compound & symmetry & system & method & remark & result & lab value \\
\hline
Cu$_{2}$NiSiSe$_{4}$ & Fmm2, #42 & - & PBEsol+DMFT & - & max. long-lived d moment (PM state) 0.548 Bohr magnetons; largest instantaneous d-electron local moment 1.041 Bohr magnetons; m*/m$_{band}$ 1.705 & - \\
CsK$_{2}$ScP$_{2}$O$_{8}$ & P-3m1, #164 & - & r²SCAN & - & formation energy per atom -2.8 eV per atom & - \\
α-cristobalite-like CO2 & P41212 & - & PET-OMAD-S (machine-learned potential) & - & bulk modulus B 133 GPa & CO2 (I, Pa-3): bulk modulus = 6.1 GPa \\
Pd$_{5}$In & R32, #155 & - & r²SCAN & - & density of electronic states g(E) within roughly 0.2 eV on either side of the Fermi level 0.731 states/eV per atom & - \\
InScGaY$_{2}$N$_{5}$ & Cm, #8 & - & GGA-PBEsol & without LO-TO splitting & top zone-centre optical mode 617 cm^-1 & - \\
CoIn$_{4}$ & Ccce, #68 & fixed CoSn$_{4}$ cell & TM & doubtful & spin polarization near the Fermi level -19.69 %; largest on-site spin moment 0.473 Bohr magnetons & - \\
Ti$_{2}$MoPt & Fm-3m, #225 & - & r²SCAN & - & formation energy per atom -0.7 eV per atom & - \\
In$_{2}$Al$_{3}$GaP$_{4}$Sb$_{2}$ & Cm, #8 & - & r²SCAN & - & conduction-band effective mass 0.15 m₀ & - \\
defect chalcopyrite magnesium gallium selenide & - & - & rev-vdW-DF2 & - & conduction-band effective mass 0.17 m₀ & - \\
cubic perovskite BaMoO$_{3}$ & Pm-3m, #221 & -1% uniaxial strain parallel to [111] & LAK & - & density of electronic states g(E) within roughly 0.2 eV on either side of the Fermi level 0.417 states/eV per atom; total energy per atom referenced to zero strain 1.050 meV atom⁻¹; σ$_{uniaxial}$ (tensile > 0) -2.352 GPa & - \\
SrPtSn$_{2}$Si & I4mm, #107 & - & GGA-PBEsol & - & volume per atom 23 Å³/atom & - \\
SnSiGe2 & R3m & at 2 GPa & GFN1-xTB (tight binding) & - & volume per atom 25 Å³/atom & - \\
chalcopyrite copper aluminum telluride & - & under biaxial strain of +3% in the (100) plane, other dimensions fixed & r²SCAN+D3(BJ)-ATM & - & total energy per atom referenced to zero strain 18.17 meV atom⁻¹; average of the two in-plane principal stresses (tension taken as positive) 3.356 GPa & - \\
Sn4Pb2SeTe5 & P3m1 & - & B1WC & - & volume per atom 31 Å³/atom & - \\
Co$_{2}$SnSi$_{2}$ & P-3m1, #164 & - & GGA-PBEsol & - & stiffness matrix element C33 351.6 GPa; stiffness matrix element C44 60.84 GPa; Voigt-Reuss-Hill Poisson ratio ν$_{VRH}$ 0.358; polycrystalline longitudinal elastic wave velocity v$_{l}$ 5.684 km s⁻¹; shear sound speed (polycrystalline) 2.676 km s⁻¹; θ$_{D}$ from elastic constants 374.2 K & - \\
NaBHfO4 & I-4 & on the lattice of NaBTiO4 & r²SCAN & - & lowest zone-center optical phonon frequency (negative if imaginary) 103.8 cm^-1 & - \\